Computed values

* SnS2, 2D slab, +0.8% uniaxial strain along the shortest lattice vector: PBE E_vac − E_VBM 6.8 eV
* Al3BP3Sb (P3m1): PET-OMat-S (machine-learned potential) bulk modulus K 76 GPa
* CdZn2Te3 (C222): PBEsol (remark: doubtful: the gap is so narrow that the bands may be inverted) harmonic average of the effective mass of holes over crystal directions 0.256 mₑ
* Nb2Se3 (P21/m), uniaxial strain ∥ [100]: -1.2%: PBE near-Fermi-level density of states (DOS, window half-width ≈ 0.2 eV) 0.503 states/eV per atom, E(ε) − E(0) 0.820 meV per atom, axial stress under uniaxial loading (tensile positive) -1.071 GPa
* ordered Hf0.5Zr0.5N (P4/nmm): LDA calculated band-gap energy 0.0 eV
* GaN, +0.8% (10-10) biaxial strain: HSE06@PBE calculated band-gap energy 2.8 eV; vs experiment: unstrained GaN (hexagonal, P63mc): band gap = 3.4 eV
* TaTi2C3 (Immm): WC (remark: doubtful: it includes the strain energy of another functional's geometry) formation energy -0.9 eV atom⁻¹
* Ni3Sn3In (Cm): SevenNet-0 (machine-learned potential) bulk modulus K 99 GPa
* Na3As-type Rb3Sb, uniaxial strain ∥ [1-100]: -4.5%: revPBE+D3 V/N 51 Å^3/atom
* millerite (NiS): PBEsol mass density 5.703 g/cc, nearest-neighbor distance averaged over all atoms 2.211 angstrom, unit cell dimension a 9.415 angstrom, unit-cell parameter c 3.098 angstrom, mean distance d_avg of the 5 nearest atoms from the S site 2.265 angstrom; vs experiment: density = 5.374 g/cm³ (millerite, from unit cell), a = 9.616, c = 3.152 Å (millerite)
* LiScAs2O7 (C2), uniaxial strain ∥ [100]: -1.2%: PBE effective mass of electrons 0.58 mₑ
* Zr5Sn3Se (P63/mcm), -0.8% (0001) biaxial strain: PBEsol calculated band-gap energy 0.0 eV